Calculated properties

LaAlTeSe (Pm), 3:3 superlattice; r2SCAN; avg. NN distance (Te) 2.714 Å; avg. NN distance (Se) 2.533 Å